Mg3ZnO4 [P-43m, no. 215]
functional: rigid-ion Morse (force field)
V/N: 12.0 Å3/atom

InGaO3 [R32, no. 155], neutral gallium self-interstitial, calculated in a cell of 40 atoms
functional: DFT-PBE
largest host-atom relaxation distance: 0.481 Å

γ-Ni
functional: RPBE
total magnetic moment per atom: 0.64 μB per atom
measured: saturation moment per atom 0.604 μB (extrapolated to 0 K)

kesterite Ag2ZnSiSe4
functional: DFT-PBE
V/N: 24.9 Å3/atom

ThGeTe [I4/mmm, no. 139]
functional: SevenNet-l3i5 (machine-learned potential)
elastic constant C44: 31.95 GPa
νH: 0.307

Sc3AlGaN5 [Cmcm]
functional: PET-OMAD-S (machine-learned potential)
compression modulus: 214 GPa

RbNaO2 [Pmmn, no. 59]
functional: PBE+D3
formation energy per atom: -1.17 eV/atom

ilmenite-type CoTiO3, (0001)-oriented surface, 13.8 Å thin film
functional: rigid-ion Morse (force field)
surface energy: 0.98 J/m2

FeTi2S4 [C2/m], (001) surface, 5.0 Å film
functional: DFT-PBE
remark: doubtful
surface energy: 1.44 J/m2

HfZrO4 [P2_1/c, no. 14], neutral oxygen vacancy (next to 2 Hf and 1 Zr), 36-site supercell, all Δμ = 0 relative to the elemental phases
functional: MACE-MPA-0 (machine-learned potential)
energy of formation: 5.59 eV

Ga2AlInS6 [R3]
functional: PET-MAD-S 1.6 (machine-learned potential)
V/N: 18.9 Å3/atom

MoGeSi [I4mm], (100) surface, 11.5 Å film
functional: DFT-PBE
work function Φ: 4.70 eV

GeSi2N4 [Pm, no. 6], carbon substitutional on nitrogen (site 6 of 8), 1/16 substitution
functional: PBE+D3(BJ)
net spin magnetic moment per cell: 1 μB
maximum atom-resolved spin moment: 0.225 μB

VNiP [F-43m, no. 216], (1 1 0)-oriented surface, 3.8 Å thin film
functional: DFT-PBEsol
surface energy: 1.72 J/m2

Li3Bi, (0001) film, ~8 Å thick
functional: DFT-r2SCAN
E_vac − E_CBM: 1.85 eV

KNO3 phase IV [Pnma], (010) surface, 10.6 Å film
functional: PBE+D3(BJ)
calculated E_gap: 2.50 eV